Calculated properties

- ScSbSeTe2, sheet: DFT (PBE) average distance from each atom to its closest neighbor 2.779 Å, geometric thickness (center to center of the outermost atoms) 6.956 Å, lattice parameter a 4.071 Å, b-axis lattice constant 7.405 Å, average distance from Sc to its 6 nearest neighbors 2.857 Å
- CdHg3Se2Te2 in Cmm2, No. 35: DFT (LDA) compression modulus 51 GPa
- WS2, sheet: hybrid DFT (HSE06) calculated energy gap 2.45 eV
- Ta2Nb3CN4 in I4/mmm, (110) surface, 4.4 Å film: DFT (PBEsol) average distance from each atom to its closest neighbor 2.160 Å, geometric slab thickness excluding atomic radii 2.539 Å, shortest interatomic distance 2.143 Å